Compound	Space group	Functional	Fermi velocity v_F [10⁵ m/s]
Zr3Cu3Sb4	I-43d	r2SCAN meta-GGA	2.12
Zr2Rh intermetallic	P6222, No. 180	r2SCAN meta-GGA	1.57
Sc7Zr10Ru3 intermetallic	P1, No. 1	r2SCAN meta-GGA	1.16
Pa3Co4Ni2Ga5 intermetallic	Immm, No. 71	r2SCAN meta-GGA	2.46
Y3Rh3Ga8 intermetallic	Immm, No. 71	r2SCAN meta-GGA	3.48
Hf6CoAl2 intermetallic	P-62m, No. 189	r2SCAN meta-GGA	3.06
Mn5Si3-type Y5Si3	-	r2SCAN meta-GGA	2.28
LuNiGe2Si	Cmmm, No. 65	r2SCAN meta-GGA	7.01
Sc2Cu2In intermetallic	P4/mbm, No. 127	r2SCAN meta-GGA	3.91
lutetium nickel silicide LuNiSi3	Cmmm, No. 65	r2SCAN meta-GGA	7.34
MoNi4 intermetallic	I4/m, No. 87	r2SCAN meta-GGA	2.00
Sc2Zr5Cd9	P4/mmm	r2SCAN meta-GGA	2.62
Th3Pt5	P-62m	r2SCAN meta-GGA	4.72
La3Pt intermetallic	Pnma, No. 62	r2SCAN meta-GGA	2.47
yttrium technetium ruthenium silicide Y3TcRuSi3	Cmc21, No. 36	r2SCAN meta-GGA	2.85
La3Pt8 intermetallic	P-4m2, No. 115	r2SCAN meta-GGA	3.69
V-phase Sc2AlSi2	-	r2SCAN meta-GGA	4.81
NbV2 intermetallic	Fd-3m, No. 227	r2SCAN meta-GGA	1.71
Pa2HfIn4	P4/mbm	r2SCAN meta-GGA	2.52
Ca3Pd intermetallic	Pnma, No. 62	r2SCAN meta-GGA	3.84
scandium zirconium silicide Sc2ZrSi2	P4/mbm, No. 127	r2SCAN meta-GGA	2.75
Ti3In4	P4/mbm	r2SCAN meta-GGA	2.75
titanium iridium silicide TiIrSi	Pnma, No. 62	r2SCAN meta-GGA	2.07
Nb2V3Ga intermetallic	P63/mmc, No. 194	r2SCAN meta-GGA	2.62